Calculated properties

3C-SiC (F-43m), interstitial Ta, charge +3 by r2SCAN => on-site force constant of Ta along the softest direction 25.4 eV/Å², Ta self-force constant in the principal direction of intermediate stiffness 41.7 eV/Å², on-site force constant of Ta along the stiffest direction 52.1 eV/Å²
cassiterite (SnO₂), Ta_Sn center, net charge +1 e by HSE06 => on-site force constant of Ta along the softest direction 22.1 eV/Å², Ta self-force constant in the principal direction of intermediate stiffness 26.8 eV/Å², on-site force constant of Ta along the stiffest direction 35.7 eV/Å²
cubic BP, Ta_B center, charge-neutral, N↑ − N↓ = 2 by PBEsol (remark: from a small supercell, whose images affect the defect strongly) => onsite force constant Φii of the tantalum atom along any direction 24.4 eV/Å²